gas-phase reaction NbF5(NCMe) → NbF5 + MeCN, NCMe: acetonitrile by a collision-limit estimate on ωB97M(2)//PBE0-D3(BJ) (remark: not checked against measurements) -> upper limit of log10 k∞ (k∞ in s⁻¹) at 200 °C 7.9, upper limit of log10 k∞ (k∞ in s⁻¹) at 300 °C 9.5, upper limit of log10 k∞ (k∞ in s⁻¹) at 400 °C 10.6